DFT results

Formula & Space group & Theory & Computed smallest direct gap [eV] \\
\hline
ZnBeS2 & P-4m2 & r²SCAN+rVV10 & 3.57 \\
CaTiO2 & P63/mmc & r²SCAN+U & 0.90 \\